Calculated properties

r2SCAN+rVV10//rev-vdW-DF2 run on CH₃ adsorbate on Ru(0001) predosed with 1.3 cod per square nanometre, 1.59 nm² cell, cod: 1,5-cyclooctadiene (remark: the same calculation in rev-vdW-DF2 missed its lab check on clean surfaces; the clean surface's cell may differ in width) finished: change in adsorption energy from the clean surface (positive if weaker) = 0.31 eV
HSE06//r2SCAN+rVV10 run on initially clean α-Al₂O₃(0001) slab in which 2.9 oxygen atoms per nm² have each been exchanged for 2 Cl, removal of one surface atom as AlCl3(g), 1.37 nm² supercell (remark: not checked against measurements; a rebuilt layer, which a real surface needn't reach; an upper bound) finished: removal energy (at the easiest site found, with any ligands taken from the surface) = 4.75 eV
r²SCAN run on Al3Hf (space group I4/mmm), free-standing 0.45 nm thick (101) film, D022 structure, 5 atomic layers, both faces Al-terminated and cut 0.90 Å above the next Al layer, 300 K, current along [010], by projection on atomic spheres finished: share of the ballistic conductance (layer 1 from the top, Al) = 11.0 %, share of the ballistic conductance (layer 2 from the top, Al) = 6.8 %, share of the ballistic conductance (layer 3 from the top, Hf) = 64.4 %
TASK on r2SCAN geometries run on bulk InSb (F-43m) in which 6.25% of the indium sites are occupied by cadmium (impurity density 9.0×10²⁰ cm⁻³), non-SOC calculation, ordered array of charge-neutral dopants, undoped r2SCAN+rVV10 cell parameters (remark: not checked against measurements) finished: shift of the valence band edge on doping (aligned at the host's cores) = 0.109 eV, spectral weight kept by the valence band edge = 98 %, share of the valence band edge on Cd = 2.1 %, shift of the conduction band edge on doping (aligned at the host's cores) = 0.140 eV, spectral weight kept by the conduction band edge = 98 %, share of the conduction band edge on Cd = 2.5 %
harmonic transition-state theory on optB88-vdW//rev-vdW-DF2 run on NiCl₂* → NiCl* + Cl* on Al/Ni-terminated NiAl(110) with 5.3 preadsorbed C₂H₅ per nm², supercell area of 0.94 nm² (remark: the same calculation in rev-vdW-DF2 missed its lab check on clean surfaces' barriers; the layer has a lower arrangement that the search missed; the saddle has no imaginary mode on a rigid slab; counts from the reactant's rearranged layer; the top may be too high, as its layer is in a higher form than the reactant's) finished: log10 of the reaction probability per collision from the gas (300 °C, if the layer doesn't block it) = 0.0
r2SCAN ΔSCF on r2SCAN+rVV10 geometries run on hydroxyl-terminated wurtzite ZnO(0001) with bridging OH at a surface density of 5.6 nm⁻², F atom (in ClF2; bonded to Cl, and to Zn of the surface) of reacted ClF3 (split into ClF2 (on O and Zn) and F (on Zn)), areal coverage of 0.92 per square nanometer (remark: its lab check passed, but had no case like this; the slab has an unscreened polarization field; the slab's own field lowers the top's lines by roughly 0.2 eV against the substrate's; other products may be lower; less sure, as electrons probably drifted into a level that the hole pulls down) finished: core-level F 1s binding energy (from the vacuum level of the adsorbate-free surface, calibrated to one measured line) = 687.48 eV
rev-vdW-DF2 run on solid La(C17H29)2(BH4) (C17H29 has SMILES CC(C)(C)c1cc(C(C)(C)C)[c-](C(C)(C)C)c1), molecular crystal, space group C2/c, 2 formula units per primitive cell, hypothetical packing copied from the Dy analogue (remark: this method missed its lab check on differences between like compounds; the molecule's bonding changes as it leaves the crystal; this functional's sublimation energies depend on the pseudopotentials) finished: static sublimation energy (no vibrations) = 154.2 kJ/mol, sublimation enthalpy at 298 K (estimated as the static energy minus 2RT) = 149.2 kJ/mol, energy to separate the crystal into unrelaxed molecules = 178.0 kJ/mol, energy change of a free molecule on relaxing from its shape in the crystal = -23.8 kJ/mol
r2SCAN on HSE06 geometries run on ordered Hf₀.₅Zr₀.₅O₂ (space group Pc, no. 7), defect pair of Ti at the Hf position and Al at the Zr position, polar orthorhombic phase, Hf and Zr in alternate (001) planes, charge 0, spin 1/2, about C1 symmetry, nucleus: O with 1 Al at 1.98 Å, 1 Zr at 2.03 Å and 1 Hf at 2.14 Å, 2.47 Å from the atom with the most spin (remark: a lower, rearranged state exists; in a test radical the isotropic part was over 25% off the all-electron value) finished: isotropic ¹⁷O hyperfine coupling a = -23.4 MHz, axial ¹⁷O hyperfine coupling b (A∥ = a + 2b) = -20.2 MHz